Crystal  Symmetry  Theory  Result
AuBaSn3 (1 1 0) surface  I4mm, tetragonal  DFT-r2SCAN  WF 3.51 eV
SbSc4Te3  P63/mmc, hexagonal  r²SCAN+rVV10  V/N 25.3 Å^3/atom
BaCdSe2  Pnma  AMSET without the carriers' screening of phonons (r²SCAN's bands fitted to HSE06's, with spin-orbit coupling)  AMSET-calculated hole mobility μh at 600 K 3 cm²/Vs; AMSET-calculated p-type power factor maximized over carrier concentration at 600 K 4.8 μW/(cm K²); AMSET-predicted Seebeck coefficient α at nh = 10¹⁹ cm⁻³ and T = 600 K 479 μV K⁻¹; peak p-type ZT at 600 K with an assumed lattice thermal conductivity 0.24; hole mobility μh at 600 K along the second-highest-mobility axis (AMSET) 0.0 cm²/Vs; Fröhlich scattering rate for holes in the pristine material at 600 K 766.7 per ps
diniobium carbide  P-3m1, trigonal  linear response in r²SCAN  electron-phonon coupling strength 0.21